Crystal	Space group	Method	Remark	Result	experiment
selenium (Se)	No. 20	r²SCAN+rVV10	-	energy above the convex hull 39 meV per atom; cohesive energy 2.66 eV per atom; mass density 4.49 g cm⁻³	Se (P3121): cohesive energy 227.2 kJ/mol (sublimation enthalpy to atoms); Se (granular): density 4.8 g/cm³
Co2PdGa3	No. 123	r2SCAN	-	shear elastic modulus 68.0 GPa; elastic modulus 181 GPa; Poisson's coefficient ν 0.33; mass density 9.49 g cm⁻³; K 174 GPa; universal anisotropy index A^U 0.64	-
SrSnF6	No. 148	r²SCAN shifted to the HSE06 gap	-	long-wavelength refractive index 1.50; electronic dielectric constant 2.26; RI at 589 nm 1.51; zero-frequency electronic birefringence Δn(0) 0.030; optical birefringence at 589 nm 0.031; Abbe number 92	-
C4H8N6	No. 14	r²SCAN+rVV10	-	average Bader volume per C atom 8.3 Å^3; average Bader volume per H atom 5.5 Å^3; average Bader volume per N atom 13.3 Å^3	-
Pt7Ag5	Pmm2	r2SCAN	-	volume per atom 15.9 A^3/atom	-
Mg2NiIrO6	No. 14	r²SCAN+U	-	magnitude of the spin contribution to the nickel magnetic moment in the presence of SOC 1.55 μB; magnitude of the spin contribution to the iridium magnetic moment in the presence of SOC 0.98 μB; magnitude of the spin contribution to the oxygen magnetic moment in the presence of SOC 0.15 μB; net spin magnetic moment including spin–orbit interaction 0.81 μB per formula unit	-
Pd12PtCu3	No. 123	r2SCAN	-	Drude plasma energy ħΩ_p 4.90 eV; square root of the mean-square Fermi velocity 3.43 ×10⁵ m/s; ρ0 × λ 9.13 ×10⁻¹⁶ Ω m²; minimum plasma energy ħω_p 4.36 eV; maximum plasma frequency 5.15 eV; best-axis ρλ 8.32 ×10⁻¹⁶ Ω m²	-
Y12MgFe6	No. 204	r2SCAN	-	Y-4d N(EF) per eV per Y atom 0.98; Fe-3d N(EF) per eV per Fe atom 0.51	-
fresnoite (Ba2TiSi2O8)	-	HSE06	-	calculated smallest direct gap 5.92 eV; calculated fundamental gap including spin–orbit effects 5.85 eV	-
Mg5In5Ga2	C2/m	r2SCAN	-	reflectivity at 450 nm 87 %; reflectivity at 550 nm 86 %; reflectivity at 633 nm 86 %; reflectivity at 650 nm 86 %	-
V3Sb4	C2/m	r2SCAN	-	electronic density of states at the Fermi level N(EF) 0.20 per eV per atom	-
Hf5Al2C3	No. 166	r2SCAN	-	real relative permittivity (n² − k²) at 633 nm 0.62; imaginary dielectric function ε2(633 nm) 18	-
AlCrGeO6	No. 102	r²SCAN+U	-	aluminum 3p occupation number per atom 0.6; normalized first moment of the occupied Al 3p projected density of states about EF -4.64 eV; chromium 3d occupation number per atom 3.9; normalized first moment of the occupied Cr 3d projected density of states about EF -3.83 eV; germanium 4s occupation number per atom 0.6; normalized first moment of the occupied Ge 4s projected density of states about EF -8.25 eV	-
C8H4Br6	No. 14	r²SCAN+rVV10 shifted to the HSE06 gap	-	threshold energy for direct absorption of 1 per micrometer 4.30 eV; calculated offset of the absorption onset above the band gap 0.20 eV; threshold energy for direct absorption of 10 per micrometer 4.41 eV; direct optical absorption coefficient α at λ = 589 nm 0.00 per μm; theoretical maximum power conversion efficiency of a 0.5 μm thick solar cell from direct absorption 0.0 %	-
NiPd2	No. 12	r2SCAN	-	Drude plasma energy ħΩ_p 5.48 eV; square root of the mean-square Fermi velocity 4.97 ×10⁵ m/s; ρ0 × λ 10.2 ×10⁻¹⁶ Ω m²; minimum plasma energy ħω_p 4.82 eV; maximum plasma frequency 6.39 eV; best-axis ρλ 7.12 ×10⁻¹⁶ Ω m²	-
NaCmTe2	R-3m	r²SCAN+rVV10	-	total magnetic moment 0.00 μB per formula unit	-
Au2Sn2Sb	No. 9	r²SCAN+rVV10	-	resistivity–mean free path product along the worst axis 22.6 ×10⁻¹⁶ Ω m²	-
Ca2TiIr3	No. 194	r2SCAN	-	incompressibility 147 GPa	-
SrNiZn	No. 187	r2SCAN	-	bare intraband plasma frequency ħω_p 4.75 eV; minimum Drude plasma frequency over polarization directions 3.71 eV; energy of the lowest-lying plasmon 6.15 eV; localized surface plasmon resonance quality factor −ε1/ε2 at 633 nm 0.30; percentage of solar radiation absorbed by an opaque slab 39 %; T_vis of a 10 nm film 31 %	-
V2Ni9Sn	No. 123	r2SCAN	-	electronic density of states at the Fermi level N(EF) 0.70 per eV per atom	-
Cu3OF5	P21	r2SCAN	-	net magnetization 0.24 T; spin polarisation at the Fermi level -81 %	-
Sr2GaAsTe5	No. 36	r²SCAN+rVV10	-	mean Bader effective charge QB of Sr 1.48 e; mean Bader effective charge QB of Ga 0.68 e; mean Bader effective charge QB of As 0.27 e; mean Bader effective charge QB of Te -0.78 e	-
Tl2Cr2TiSe6	No. 12	HSE06	-	calculated VBM–CBM gap 0.82 eV	-
PmP3O9	No. 9	r²SCAN shifted to the HSE06 gap	-	RI at 589 nm (along b) 1.55; refractive index at 589 nm normal to the ab plane 1.56; refractive index n along [100] at λ = 589 nm 1.57	-
Mn24Fe5	No. 42	r2SCAN	-	mean Bader effective charge QB of Mn 0.00 e; mean Bader effective charge QB of Fe -0.02 e	-
YIn2CrS6	No. 146	r²SCAN shifted to the HSE06 gap	-	long-wavelength refractive index 2.71; electronic dielectric constant 7.37; RI at 589 nm 3.01; zero-frequency electronic birefringence Δn(0) 0.010; optical birefringence at 589 nm 0.018; threshold energy for direct absorption of 1 per micrometer 2.67 eV	-
Sr4AlGe3	No. 25	r2SCAN	metallic, and in good metals electrons carry most of the heat	ratio of bulk modulus to shear modulus 1.34; longitudinal acoustic velocity 4.39 km s⁻¹; transverse speed of sound 2.69 km s⁻¹; average sound velocity 2.97 km s⁻¹; Debye temp. 285 K; minimum lattice contribution to the thermal conductivity 0.56 W/mK	-
Ag2ScInO4	No. 164	r2SCAN	-	mn* parallel to the (001) plane 0.43 m0; electron effective mass along c 0.39 m0	-
Ca2ScAlSe5	Cmc21	r2SCAN	-	c-axis hole mass mh,c 0.89 m0; hole effective mass along the a axis 1.1 m0; hole effective mass along [010] 1.5 m0	-
Y8MgS4	I4/m	r²SCAN+rVV10	-	ΔEf -1.39 eV per atom	-
C16H12O10	No. 2	r²SCAN+rVV10	-	volume per atom 9.3 A^3/atom	-
TiNbC2	No. 166	r2SCAN	-	interband imaginary permittivity ε″ at 3 eV 17; interband imaginary permittivity ε″ at 5 eV 11	-